Calculated properties

- Si(001)-(2×1):Br, neutral Al atom on Si's site, 2.36 nm² supercell: RPBE//r2SCAN+rVV10 (remark: r2SCAN+rVV10 missed its lab check) energy change on moving the atom from the ninth to the sixth layer -0.03 eV, ΔE_seg (ninth layer to top layer, Br of that site removed as ½ Br2), negative if favourable 0.59 eV